Computed values

formula  symmetry  case  method  remark  electron affinity (EA) [eV]
SnZnSSe  No. 156  free-standing 2D crystal, 3-layer stack  rVV10  doubtful  4.28
Bi2OSF2  Pmc21  (110) surface, 3.4 Å film  HISS+SOC  -  4.21
MgPbBr4  P2/m  sheet, 2 layers  rVV10  -  3.92
(100)-oriented ordered ZnS0.6Se0.4 surface  No. 44  thickness t = 7.7 Å  DFT (LDA)  -  4.02
(100)-oriented Ag2TeI4 surface  No. 87  thickness t = 8.0 Å  DFT-PBEsol  -  4.72
WTe2  No. 187  free-standing 2D crystal, 2-layer stack  GAM  -  3.39
Ba2OHI  -  (100) film, about 12 Å thick (on the ordered crystal's own axes), with Ca for the outermost Ba  DFT-PBEsol  -  1.91
GeSe  -  free-standing 2D crystal  DFT-r2SCAN  doubtful  3.31